Calculated properties

At the r2SCAN ΔSCF on r2SCAN+rVV10 geometries level, a surface Cu atom (bonded to 9 Cu, and to Fe of the adsorbate; 0.1 Å above the adsorbate-free surface's top heavy atom) beside reacted Fe(CO)5 (split into C4FeO4 (on Cu) and CO (on Cu)) on pristine copper (111) substrate (1.14 nm⁻² coverage) (remark: its lab check passed, but had no case like this; other products may be lower) shows a Cu 2p3/2 binding energy (referenced to the Fermi level, calibrated to one measured line) of 932.60 eV, a Cu 2p3/2 chemical shift referenced to the substrate's own Cu 2p3/2 line of -0.20 eV, a ΔBE_initial(Cu 2p3/2) vs. substrate peak of -0.25 eV and a final-state (screening) contribution to the Cu 2p3/2 binding energy shift from the substrate line of 0.05 eV.

At the RPBE ΔSCF on r2SCAN+rVV10 geometries level, a Cu atom (bonded to 2 O and 2 C) of gaseous (hexafluoroacetylacetonato)(vinyltrimethylsilane)copper (Cu(hfac)(vtms)) (isolated-molecule calculation) (remark: its lab check passed, but lacked some of these elements; its calibration, in a metal, may not carry over; less sure for a transition metal in a compound) shows a Cu 2p3/2 BE (vs. E_vac, one-point calibration to experiment) of 939.55 eV.